DFT results

| Crystal | Symmetry | Functional | Result |
|---|---|---|---|
| hexagonal Sr$_2$PrY$_2$As$_4$Br | P6$_3$/mmc | r2SCAN+rVV10 | atomic volume 28 Å^3/atom |
| triclinic Ga$_3$OCl$_5$(001) | P-1 | r2SCAN+rVV10 | γ$_{surf}$ 0.1 J m⁻² |